Computed values

MoN (P3m1), V substituting for Mo, 1 in 18
functional: PET-OMAD-S (machine-learned potential)
ΔE_sub: -1.92 eV

Co3AsO8 (R-3m), neutral As interstitial, 48-atom cell
functional: DFT (PBEsol)
electronic DOS in a window of about ±0.4 eV centered on the Fermi energy: 0.636 states/eV per atom
spin polarization near the Fermi level: -39.63 %
total spin magnetic moment of the cell: 6.976 μ_B
max. atomic spin moment ms: 2.341 μ_B

YTaN2O (Pmc21, #26), Lu on the Y site (next to 6 N and 2 O), 1 in 8
functional: r2SCAN meta-GGA
lattice parameter a: 7.848 Å
cell parameter along the b axis: 5.490 Å
cell length c: 5.693 Å
avg. dopant–NN distance (8 neighbors): 2.496 Å
atomic volume change ΔΩ/Ω0: -0.427 %

Pt2Ni3 intermetallic (I4/mmm, #139)
functional: r2SCAN meta-GGA
magnetization M: 0.61 Bohr magnetons per atom

LiFeO2 (Cmcm)
functional: DFT (PBEsol)
remark: doubtful
mass per unit volume: 4.304 g/cc
avg. NN distance rNN: 2.060 Å
average distance d_avg from Fe to the 6 nearest atoms: 2.027 Å
lab value: LiFeO2 (cubic, Fm-3m): density = 4.368 g/cm³ (single crystal)

ErSeO3Cl (Pnma, #62), (010)-oriented surface, 3.5 Å film
functional: TASK
magnetization M: 0.50 Bohr magnetons per atom

SnGe5Si8 (R3m, #160), neutral native Ge interstitial, 42-atom cell
functional: GFN1-xTB (tight binding)
electronic DOS in a window of about ±0.4 eV centered on the Fermi energy: 0.199 states/eV per atom

Li2MnTeO6 (C2)
functional: DFT (PBEsol)
formation energy from the elements: -1.64 eV/atom

V2NiCu intermetallic (P4/mmm, #123), (110)-oriented surface, 7.0 Å film
functional: r2SCAN+rVV10
electronic DOS in a window of about ±0.2 eV centered on the Fermi energy: 1.116 states/eV per atom

FrLiPo (P4/nmm), (100) surface, 10.3 Å film
functional: DFT (PBEsol)
electron affinity (EA): 2.41 eV

IrGa2O6 (iridium gallium oxide) (Pnnm, #58), (001)-oriented surface, 12.5 Å film
functional: HSE06 hybrid DFT
calculated Eg: 0.00 eV

MgPbSn2Te4 (magnesium lead tin telluride) (P2/m, #10), Bi on the Pb site, 1 in 4
functional: N12
remark: doubtful: it includes the strain energy of another functional's geometry
ΔE_sub: 0.57 eV

β-gallium monoselenide (P63/mmc, #194), Nb on the Se site, 1 in 16
functional: r2SCAN+D3(BJ)-ATM
total spin magnetic moment of the cell: 1 μ_B
max. atomic spin moment ms: 0.820 μ_B

KNaCdSnS4 (I-4)
functional: HSE06 hybrid DFT
me*: 0.31 mₑ

CuC3NH4I (P-1), sheet, 1 layer
functional: r2SCAN+D4+SOC
calculated smallest valence-to-conduction band gap at the same k-point: 1.277 eV

Ti6PtGe2 (titanium platinum germanide) (P-62m, #189), neutral Ge vacancy, 27-atom cell
functional: HSE06 hybrid DFT
electronic DOS in a window of about ±0.4 eV centered on the Fermi energy: 0.741 states/eV per atom

ordered ZnS0.5Te0.5 (I-42d, #122)
functional: SG4
G_VRH: 27.53 GPa
isotropic Young's modulus in the Voigt–Reuss–Hill (VRH) scheme: 72.01 GPa
elastic stiffness coefficient c11: 85.67 GPa
elastic stiffness coefficient c12: 50.00 GPa
elastic stiffness coefficient c13: 51.50 GPa
elastic stiffness coefficient c33: 84.94 GPa

TiSn2S2TeSe3 (Cm, #8)
functional: rev-vdW-DF2
electronic DOS in a window of about ±0.4 eV centered on the Fermi energy: 0.302 states/eV per atom

RhAgTe4 (rhodium silver telluride) (P2/m, #10), Cu on the Ag site, 1 in 4
functional: DFT (PBEsol)
electronic DOS in a window of about ±0.4 eV centered on the Fermi energy: 0.410 states/eV per atom

In6GaAs7 (indium gallium arsenide) (P1, #1), Ge on the As site (site 3 of 4), 1 in 14
functional: N12
calculated energy of the lowest unoccupied state relative to the highest occupied state: 0.000 eV

HInO2 (P213), neutral H vacancy, 64-atom cell
functional: optB86b-vdW
total spin magnetic moment of the cell: 0.999 μ_B
max. atomic spin moment ms: 0.452 μ_B

Ca6TaO8 (calcium tantalum oxide) (I4/mmm, #139), F on the O site (6-fold site), 1 in 16
functional: r2SCAN meta-GGA
lattice parameter a: 6.704 Å
cell length c: 9.481 Å
avg. dopant–NN distance (6 neighbors): 2.440 Å
atomic volume change ΔΩ/Ω0: -0.044 %

ZrNiCu4 intermetallic (F-43m, #216), neutral Ni on the Cu site, 24-atom cell, from the pure elements
functional: r2SCAN meta-GGA
formation energy: -0.15 eV

ordered CaMg1.5Zn0.5 (P63/mmc, #194), neutral N at an interstitial site, 36-atom cell, from the pure elements
functional: HSE06 hybrid DFT
remark: doubtful: it includes the strain energy of another functional's geometry
formation energy: -0.72 eV